Computed values

BaCo2(PO4)2 in P-3; r2SCAN+U shifted to the HSE06 gap; n∞: 1.61; electronic contribution to the dielectric constant: 2.61; refractive index at 589 nm: 1.63; optical anisotropy Δn in the long-wavelength limit: 0.013; 589 nm birefringence: 0.014; Abbe coefficient: 55
barium vanadium oxide BaV4O9 in P2/c; r2SCAN+U shifted to the HSE06 gap; n∞: 2.23; electronic contribution to the dielectric constant: 4.96; refractive index at 589 nm: 2.36; optical anisotropy Δn in the long-wavelength limit: 0.262; 589 nm birefringence: 0.310; optical absorption edge at 1 μm⁻¹ (direct transitions only): 2.60 eV
C11H9BrN4S in Pc; r2SCAN+rVV10 shifted to the HSE06 gap; n∞: 1.88; electronic contribution to the dielectric constant: 3.54; refractive index at 589 nm: 1.96; optical anisotropy Δn in the long-wavelength limit: 0.522; 589 nm birefringence: 0.624; Abbe coefficient: 14
yttrium manganese scandium sulfide Y2MnScS6 in P21/c; r2SCAN shifted to the HSE06 gap; n∞: 2.97; electronic contribution to the dielectric constant: 8.79; refractive index at 589 nm: 3.00; optical anisotropy Δn in the long-wavelength limit: 0.233; 589 nm birefringence: 0.336; optical absorption edge at 1 μm⁻¹ (direct transitions only): 1.05 eV
strontium magnesium arsenide SrMg2As2 in P-3m1; r2SCAN+rVV10 shifted to the HSE06 gap; n∞: 2.76; electronic contribution to the dielectric constant: 7.62; refractive index at 589 nm: 3.13; optical anisotropy Δn in the long-wavelength limit: 0.041; 589 nm birefringence: 0.065; optical absorption edge at 1 μm⁻¹ (direct transitions only): 2.43 eV
Na8Sb2S in C2/m; r2SCAN+rVV10 shifted to the HSE06 gap; n∞: 2.58; electronic contribution to the dielectric constant: 6.68; refractive index at 589 nm: 3.06; optical anisotropy Δn in the long-wavelength limit: 0.108; 589 nm birefringence: 0.266; optical absorption edge at 1 μm⁻¹ (direct transitions only): 1.34 eV
sodium niobium molybdenum sulfide Na2Nb2MoS6 in R32; r2SCAN shifted to the HSE06 gap; n∞: 3.13; electronic contribution to the dielectric constant: 9.81; refractive index at 589 nm: 3.76; optical anisotropy Δn in the long-wavelength limit: 0.794; 589 nm birefringence: 1.411; optical absorption edge at 1 μm⁻¹ (direct transitions only): 1.70 eV
RbYZnCl6 in P-31c; r2SCAN+rVV10 shifted to the HSE06 gap; n∞: 1.67; electronic contribution to the dielectric constant: 2.79; refractive index at 589 nm: 1.70; optical anisotropy Δn in the long-wavelength limit: 0.020; 589 nm birefringence: 0.022; Abbe coefficient: 41
FeGeF6 in P-1; r2SCAN+U shifted to the HSE06 gap; n∞: 1.48; electronic contribution to the dielectric constant: 2.20; refractive index at 589 nm: 1.49; optical anisotropy Δn in the long-wavelength limit: 0.006; 589 nm birefringence: 0.006; Abbe coefficient: 71
LiMnV(PO4)2F2 in P1; r2SCAN+U shifted to the HSE06 gap; n∞: 1.82; electronic contribution to the dielectric constant: 3.30; refractive index at 589 nm: 1.87; optical anisotropy Δn in the long-wavelength limit: 0.238; 589 nm birefringence: 0.290; Abbe coefficient: 19
KWCl6 in C2/c; r2SCAN+U+rVV10 shifted to the HSE06 gap; n∞: 2.05; electronic contribution to the dielectric constant: 4.21; refractive index at 589 nm: 2.32; optical anisotropy Δn in the long-wavelength limit: 0.134; 589 nm birefringence: 0.262; optical absorption edge at 1 μm⁻¹ (direct transitions only): 2.22 eV
IrAsS in Pmn21; r2SCAN shifted to the HSE06 gap; n∞: 3.53; electronic contribution to the dielectric constant: 12.5; refractive index at 589 nm: 4.00; optical anisotropy Δn in the long-wavelength limit: 0.046; 589 nm birefringence: 0.136; optical absorption edge at 1 μm⁻¹ (direct transitions only): 2.33 eV